Formula & Symmetry & Case & Method & Remark & Result \\
\hline
L10 NiCu & P4/mmm & Au substituting for Cu, 1 in 16 & GGA-PBEsol & - & lattice constant a 2.481 Å; lattice constant c 3.564 Å; mean distance from the doped site to its 12 nearest neighbours 2.551 Å; change in volume per atom 1.828 % \\
rhombohedral BiSbTe3 & R3m & sheet, thickness of 3 layers & PBEsol+D3(BJ) & doubtful & ionization potential 4.86 eV \\
trigonal Al6N3As2P & P31m & - & RPBE+D3 & doubtful: it includes the strain energy of another functional's geometry & energy of formation -0.55 eV per atom \\
monoclinic ordered AlAs0.2P0.8 & Cm & - & GGA-PBEsol & - & volume 21.0 Å³ per atom \\